| Compound | Functional | Remark | Electronic dielectric constant | Static dielectric constant |
|---|---|---|---|---|
| melt-quenched amorphous (BaO)0.1(TeO2)0.9 | r2SCAN+rVV10 | a learned potential made the glass | 4.43 | 27.4 |
| melt-quenched amorphous (Ta2O5)0.575(TiO2)0.425 | r2SCAN+rVV10 | a learned potential made the glass | 4.64 | 23.1 |